First-principles data

We ran r2SCAN+rVV10 on an Y2Au2Bi(100) slab in P4/mbm (film 11.8 angstroms in thickness) and found that its calculated bandgap energy is 0.00 eV.

When the (001) surface of Ag3In in Pmmn (5.1 Å film) is calculated with TM, the electronic density of states near the Fermi level (within about 0.2 eV) is 0.368 states/eV per atom.

We ran GGA-PBEsol on Ba2Ca2ZnCd in Pm and found that its calculated bandgap energy is 0.00 eV.

When the point defect Sc_i[0] in ScTi2Al4 in I4/mmm (28-atom supercell) is calculated with HSE, the electronic density of states near the Fermi level (within about 0.4 eV) is 0.533 states/eV per atom.

When the point defect Vac_Ta[0] (15-fold site) in Ta4IrC2 in P2_1/m (28-atom supercell) is calculated with r²SCAN, the electronic density of states near the Fermi level (within about 0.4 eV) is 0.440 states/eV per atom.

We ran PET-OMat-S (machine-learned potential) on ZrVSe4 in P2/m (remark: doubtful: it includes the strain energy of another functional's geometry) and found that its E_form is -0.96 eV/atom.

When ordered AlAs0.5Sb0.5 in Pmc2_1 is calculated with GGA-PBEsol, the bulk modulus K is 62 GPa.

We ran optB88-vdW on a sheet of Hf2TiSnS8 in C2/m (1 layer) and found that its E_form is -1.32 eV/atom.

We ran r2SCAN+rVV10 on the point defect Vac_Ga[0] (8-fold site) in FeCo4Ga3 in P4/mmm (32-atom supercell) and found that its electronic density of states near the Fermi level (within about 0.4 eV) is 0.419 states/eV per atom, its spin polarisation near the Fermi level is 19.27 % and its maximum local spin moment is 3.067 μ_B.

When the point defect Fe_Mn in MnCoO4 in Imma (on 1 of 4 sublattice sites) is calculated with r2SCAN+rVV10, the electronic density of states near the Fermi level (within about 0.4 eV) is 0.312 states/eV per atom, the spin polarisation near the Fermi level is -78.55 %, the total magnetization of the cell is 15 μ_B and the maximum local spin moment is 2.643 μ_B.

When a TaRh2(001) slab in I4_1/amd (film 17.9 angstroms in thickness) is calculated with r2SCAN+SOC (remark: doubtful: it includes the strain energy of another functional's geometry), the surface energy γ is 2.81 J/m^2.

When a sheet of Hf2TiSe6 in P-31m (2 layers) is calculated with rVV10, the EA is 5.37 eV.

When the point defect F_C in Mo2GaC in R3m (on 1 of 7 sublattice sites) is calculated with GGA-PBEsol, the electronic density of states near the Fermi level (within about 0.4 eV) is 0.554 states/eV per atom.

When the point defect Vac_Se[0] (site 2 of 6) in Ga2Al2TeSe3 in P3m1 (48-atom cell, μ_i = μ_i(pure element)) is calculated with r2SCAN+D3(BJ), the defect formation energy is 3.46 eV.

When the point defect Vac_S[0] in SnSCNF in Pnma (40-atom supercell) is calculated with HSE, the calculated largest E_g near the Fermi energy is 3.718 eV and the calculated gap between the highest occupied and lowest unoccupied levels is 3.718 eV.

When the point defect Sb_S (next to 1 Nb and 2 Ta) in TaNb2WS8 in Pmm2 (on 1 of 16 sublattice sites) is calculated with rev-vdW-DF2, the electronic density of states near the Fermi level (within about 0.4 eV) is 0.535 states/eV per atom.

We ran r²SCAN on the point defect Cd_Co in Ta2Co in I4/mcm (on 1 of 8 sublattice sites) and found that its electronic density of states near the Fermi level (within about 0.4 eV) is 0.870 states/eV per atom.

We ran BEEF-vdW on the point defect Sb_Si in IrPtSi4 in Fddd (on 1 of 16 sublattice sites) and found that its electronic density of states near the Fermi level (within about 0.4 eV) is 0.203 states/eV per atom.

When a La8PdSn2(001) slab in C2/m (film 12.9 angstroms in thickness) is calculated with AM05, the vacuum work function is 2.27 eV.

When VOBr2 (vanadium oxydibromide) in Immm is calculated with TM, the total magnetic moment per atom is 0.25 μB per atom.

We ran MACE-MPA-0 (machine-learned potential) on AuAl8 in I4/mmm and found that its E_form is -0.06 eV/atom.

We ran v2-sregTM on a Ca2Ir2Ni(100) slab in Immm (film 8.7 angstroms in thickness) (remark: doubtful) and found that its electronic density of states near the Fermi level (within about 0.2 eV) is 0.858 states/eV per atom.

When PdAuIn in R-3m is calculated with MS-B86bl, the electronic density of states near the Fermi level (within about 0.2 eV) is 0.419 states/eV per atom.

When the point defect Li_Mg in MgIn2 in C2/c (on 1 of 8 sublattice sites) is calculated with GGA-PBEsol, the electronic density of states near the Fermi level (within about 0.4 eV) is 0.400 states/eV per atom.